Computed values

short-circuited Ir(110)/Pca2_1-ZrO2(001)/Ir(110) heterostructure, 8 cation planes thick, fcc Ir strained to fit the film, abrupt single-domain model, polarization counted from cubic fluorite, polarized from bottom to top, with one O moved from the film's outermost layer into the electrode at the bottom interface, one per 80 Å², neutral cell, planes counted from the interface that the polarization points away from
functional: r²SCAN+rVV10
remark: not checked against measurements
average Bader charge of the cations in cation plane 7: 2.68 e
average Bader charge of the cations in cation plane 8: 2.45 e